DFT results

crystal & symmetry & system & functional & result \\
\hline
SiO2 & - & recoiling O atom, α-quartz structure, bonded to 2 Si, 180-atom cell at 0 K, kicked along [-0.37 -0.63 1 -0.83], 23° from pointing at a bonded neighbour, on a line that passes 0.6 Å from the Si atom 1.5 Å ahead & r²SCAN molecular dynamics & highest kinetic energy reached by any atom except the primary knock-on atom after a recoil of 11.9 eV 5.2 eV; highest kinetic energy reached by any atom except the primary knock-on atom after a recoil of 14.3 eV 6.4 eV; highest kinetic energy reached by any atom except the primary knock-on atom after a recoil of 17.2 eV 7.6 eV; highest kinetic energy reached by any atom except the primary knock-on atom after a recoil of 20.6 eV 9.3 eV; highest kinetic energy reached by any atom except the primary knock-on atom after a recoil of 24.8 eV 11.2 eV; highest kinetic energy reached by any atom except the primary knock-on atom after a recoil of 29.7 eV 13.4 eV \\
HfO$_{2}$ & - & O recoil, 192-atom monoclinic baddeleyite cell at 0 K, a < b < c setting, β = 99°, struck atom bound to 4 Hf, knocked approximately 3° away from [010] and 48° away from a bonded neighbour, with the O atom 2.7 Å ahead lying 0.4 Å off the initial line of flight & r²SCAN molecular dynamics & highest kinetic energy reached by any atom except the primary knock-on atom after a recoil of 11.9 eV 2.3 eV; highest kinetic energy reached by any atom except the primary knock-on atom after a recoil of 14.3 eV 3.0 eV; highest kinetic energy reached by any atom except the primary knock-on atom after a recoil of 17.2 eV 3.5 eV; highest kinetic energy reached by any atom except the primary knock-on atom after a recoil of 20.6 eV 4.3 eV; highest kinetic energy reached by any atom except the primary knock-on atom after a recoil of 22.6 eV 4.5 eV \\
Ge & Fd$\bar{3}$m, no. 227 & Ge recoil, 144-atom simulation box at 0 K, 4 bonded Ge neighbours, knock-on along [0.69 1 -0.38] at 54° to the direction towards one of them, Ge atom 4.5 Å forward along the recoil axis and 1.3 Å off it & r²SCAN molecular dynamics & highest kinetic energy reached by any atom except the primary knock-on atom after a recoil of 20.6 eV 2.6 eV; highest kinetic energy reached by any atom except the primary knock-on atom after a recoil of 24.8 eV 4.3 eV; highest kinetic energy reached by any atom except the primary knock-on atom after a recoil of 27.1 eV 5.3 eV; highest kinetic energy reached by any atom except the primary knock-on atom after a recoil of 29.7 eV 6.5 eV \\
MgO & Fm-3m & recoiling Mg atom, bonded to 6 O, 184-atom cell at 0 K, kicked along [-1 -0.15 0.14], 12° from pointing at a bonded neighbour, on a line that passes 0.4 Å from the O atom 2.0 Å ahead & r²SCAN molecular dynamics & highest kinetic energy reached by any atom except the primary knock-on atom after a recoil of 61.6 eV 33.7 eV; highest kinetic energy reached by any atom except the primary knock-on atom after a recoil of 74 eV 40.7 eV; highest kinetic energy reached by any atom except the primary knock-on atom after a recoil of 81 eV 44.4 eV; highest kinetic energy reached by any atom except the primary knock-on atom after a recoil of 88.7 eV 48.3 eV \\
AlN & P63mc & recoiling Al atom, wurtzite structure, bonded to 4 N, 192-atom cell at 0 K, kicked along [0.91 -0.22 -0.69 -1], 48° from pointing at a bonded neighbour, on a line that passes 0.9 Å from the N atom 4.3 Å ahead & r²SCAN molecular dynamics & highest kinetic energy reached by any atom except the primary knock-on atom after a recoil of 11.9 eV 1.0 eV; highest kinetic energy reached by any atom except the primary knock-on atom after a recoil of 14.3 eV 2.0 eV; highest kinetic energy reached by any atom except the primary knock-on atom after a recoil of 17.2 eV 1.7 eV; highest kinetic energy reached by any atom except the primary knock-on atom after a recoil of 20.6 eV 1.7 eV; highest kinetic energy reached by any atom except the primary knock-on atom after a recoil of 24.8 eV 2.1 eV; highest kinetic energy reached by any atom except the primary knock-on atom after a recoil of 29.7 eV 2.8 eV \\
Si$_{3}$N$_{4}$ & - & N recoil, β-Si$_{3}$N$_{4}$ lattice, site on a triad axis, 3-fold coordinated by Si, cell size 182 atoms, temperature 0 K, recoil misaligned from [11$\bar{2}$0] by ca. 3° and aimed 22° off a bonded neighbour, N atom at a lateral offset of 0.2 Å and a forward distance of 4.8 Å & r²SCAN molecular dynamics & highest kinetic energy reached by any atom except the primary knock-on atom after a recoil of 11.9 eV 4.3 eV; highest kinetic energy reached by any atom except the primary knock-on atom after a recoil of 17.2 eV 6.5 eV; highest kinetic energy reached by any atom except the primary knock-on atom after a recoil of 20.6 eV 7.9 eV; highest kinetic energy reached by any atom except the primary knock-on atom after a recoil of 24.8 eV 9.6 eV; highest kinetic energy reached by any atom except the primary knock-on atom after a recoil of 29.7 eV 11.4 eV; highest kinetic energy reached by any atom except the primary knock-on atom after a recoil of 32.6 eV 12.5 eV \\
Si & Fd$\bar{3}$m, no. 227 & Si recoil, 144-atom simulation box at 0 K, 4 bonded Si neighbours, knock-on along [0.78 0.26 1] at 25° to the direction towards one of them, Si atom 3.7 Å forward along the recoil axis and 0.9 Å off it & r²SCAN molecular dynamics & highest kinetic energy reached by any atom except the primary knock-on atom after a recoil of 6.91 eV 3.1 eV; highest kinetic energy reached by any atom except the primary knock-on atom after a recoil of 8.29 eV 3.5 eV; highest kinetic energy reached by any atom except the primary knock-on atom after a recoil of 9.95 eV 4.2 eV; highest kinetic energy reached by any atom except the primary knock-on atom after a recoil of 11.9 eV 5.0 eV; highest kinetic energy reached by any atom except the primary knock-on atom after a recoil of 14.3 eV 6.0 eV; highest kinetic energy reached by any atom except the primary knock-on atom after a recoil of 17.2 eV 7.1 eV \\
C & Fd$\bar{3}$m, no. 227 & C recoil, 184-atom simulation box at 0 K, 4 bonded C neighbours, knock-on along [-1 -0.48 0.9] at 16° to the direction towards one of them, C atom 1.5 Å forward along the recoil axis and 0.4 Å off it & r²SCAN molecular dynamics & highest kinetic energy reached by any atom except the primary knock-on atom after a recoil of 51.4 eV 24.3 eV; highest kinetic energy reached by any atom except the primary knock-on atom after a recoil of 56.3 eV 26.8 eV; highest kinetic energy reached by any atom except the primary knock-on atom after a recoil of 61.6 eV 29.3 eV \\
SiC & P63mc & recoiling Si atom, 4H polytype, on one of the polytype's inequivalent sites, bonded to 4 C, 192-atom cell at 0 K, kicked along [0.83 -1 0.17 -0.06], 51° from pointing at a bonded neighbour, on a line that passes 0.6 Å from the C atom 3.6 Å ahead & r²SCAN molecular dynamics & highest kinetic energy reached by any atom except the primary knock-on atom after a recoil of 35.7 eV 5.2 eV; highest kinetic energy reached by any atom except the primary knock-on atom after a recoil of 42.8 eV 8.4 eV; highest kinetic energy reached by any atom except the primary knock-on atom after a recoil of 46.9 eV 10.4 eV; highest kinetic energy reached by any atom except the primary knock-on atom after a recoil of 51.4 eV 12.9 eV \\
SiGe & F$\bar{4}$3m, no. 216 & Ge recoil, 144-atom simulation box at 0 K, 4 bonded Si neighbours, knock-on along [0.32 -0.48 1] at 26° to the direction towards one of them, Si atom 2.2 Å forward along the recoil axis and 1.1 Å off it & r²SCAN molecular dynamics & highest kinetic energy reached by any atom except the primary knock-on atom after a recoil of 6.91 eV 2.3 eV; highest kinetic energy reached by any atom except the primary knock-on atom after a recoil of 8.29 eV 2.8 eV; highest kinetic energy reached by any atom except the primary knock-on atom after a recoil of 9.95 eV 3.4 eV; highest kinetic energy reached by any atom except the primary knock-on atom after a recoil of 11.9 eV 4.1 eV; highest kinetic energy reached by any atom except the primary knock-on atom after a recoil of 14.3 eV 4.9 eV; highest kinetic energy reached by any atom except the primary knock-on atom after a recoil of 15.7 eV 5.4 eV \\
Al$_{2}$O$_{3}$ & - & Al recoil, α-Al2O3 structure type, 6 coordinating O atoms, supercell of 190 atoms at 0 K, momentum imparted along [1 -0.12 -0.88 -0.05], 38° from the vector to a coordinating atom, Al atom 2.7 Å ahead lying 0.8 Å off the recoil line & r²SCAN molecular dynamics & highest kinetic energy reached by any atom except the primary knock-on atom after a recoil of 88.7 eV 26.2 eV \\
Si$_{2}$N$_{2}$O & - & O recoil, sinoite lattice with c < b < a, 2-fold Si-coordinated site, cell size 200 atoms, temperature 0 K, knock-on direction ca. 3° from antiparallel to a site-to-neighbour bond, 29° off the vector to a bonded neighbour, 99° off the c axis, N atom 2.7 Å ahead with a lateral offset of 0.5 Å & r²SCAN molecular dynamics & highest kinetic energy reached by any atom except the primary knock-on atom after a recoil of 11.9 eV 4.0 eV; highest kinetic energy reached by any atom except the primary knock-on atom after a recoil of 14.3 eV 4.7 eV; highest kinetic energy reached by any atom except the primary knock-on atom after a recoil of 17.2 eV 5.7 eV; highest kinetic energy reached by any atom except the primary knock-on atom after a recoil of 18.8 eV 6.2 eV; highest kinetic energy reached by any atom except the primary knock-on atom after a recoil of 20.6 eV 6.7 eV \\
GaAs & F$\bar{4}$3m, no. 216 & As recoil, primary knock-on atom with 4 bonds to gallium, 0 K simulation cell of 144 atoms, launched roughly 3° off [100] and 52° from head-on toward a bonded neighbor, launch line passing 1.9 Å from the gallium atom 4.3 Å ahead & r²SCAN molecular dynamics & highest kinetic energy reached by any atom except the primary knock-on atom after a recoil of 6.91 eV 0.8 eV; highest kinetic energy reached by any atom except the primary knock-on atom after a recoil of 9.95 eV 1.4 eV; highest kinetic energy reached by any atom except the primary knock-on atom after a recoil of 11.9 eV 1.6 eV; highest kinetic energy reached by any atom except the primary knock-on atom after a recoil of 13.1 eV 0.9 eV; highest kinetic energy reached by any atom except the primary knock-on atom after a recoil of 14.3 eV 0.9 eV \\